Computed values

Q: What does DD-r2SCAN give for substitutional Pt on the Si site in 3C-SiC in F-43m (μ_tot(q = +2) = 0 μB, μ_tot(q = +1) = 1 μB) (remark: the same atoms are lower as another defect; such values missed their lab check)?
A: The reorganisation energy λ for q = +2, starting at the q = +1 equilibrium geometry is 0.29 eV, the mean number of phonons emitted (Huang–Rhys factor) on relaxing in charge state +2 from the charge +1 geometry is 4.4, the effective vibrational quantum ħΩ at charge +2 along the generalized coordinate Q between charge states +2 and +1 is 56 meV, the reorganisation energy λ for q = +1, starting at the q = +2 equilibrium geometry is 0.28 eV, the mean number of phonons emitted (Huang–Rhys factor) on relaxing in charge state +1 from the charge +2 geometry is 4.0 and the effective vibrational quantum ħΩ at charge +1 along the generalized coordinate Q between charge states +2 and +1 is 59 meV.

Task: estimate the DD-r2SCAN result for W on Al's site in alpha-Al2O3 in R-3c (net spin 0 μB at charge -3 and 1 μB at charge -4) (remark: one charge is never the lowest (negative U); a lower electronic state was found; an unsure charge correction; a lower state was found; from an extrapolated curve; such values missed their lab check).
Answer: reorganisation energy λ for q = -4, starting at the q = -3 equilibrium geometry 2.83 eV